Computed values

crystal	method	remark	result
tetragonal SnF4(001)/tetragonal ThOSe(001) stack	r2SCAN+rVV10	-	work of separation 0.66 J/m²; shortest distance across 2.57 Å; interface dipole 0.67 eV
Pm-3m LaZn(100) on Cmcm La3TaO7(001)	r2SCAN+rVV10	this method failed a lab check: work of separation	work of separation 1.69 J/m²
tetragonal AgAlS2(101)/orthorhombic BaTiO3(010) stack	r2SCAN+rVV10	-	work of separation 1.16 J/m²; shortest distance across 1.78 Å; interface dipole 2.56 eV
orthorhombic Ca2Ge(011)/tetragonal CuGaS2(110) stack	r2SCAN+rVV10	-	work of separation 1.36 J/m²; shortest distance across 2.39 Å; interface dipole -1.87 eV
orthorhombic Zr3AlN(021)/orthorhombic Zr3N4(100) stack	r2SCAN+rVV10	this method failed a lab check: work of separation	work of separation 3.60 J/m²
hexagonal WC(10-10)/rutile IrO2(110) stack	r2SCAN+rVV10	-	work of separation 2.31 J/m²; shortest distance across 1.45 Å; contact potential -0.51 eV
Ir(001) on OsO2(110) (rutile structure)	r2SCAN+rVV10	-	work of separation 2.67 J/m²; work of adhesion (at most twice the metal's surface energy) 2.67 J/m²; contact angle 104 degrees; spacing 1.60 Å
orthorhombic Ag2GeS3(100)/scheelite-type HfGeO4(112) stack	r2SCAN+rVV10	-	work of separation 0.48 J/m²; shortest distance across 2.26 Å; interface dipole -0.60 eV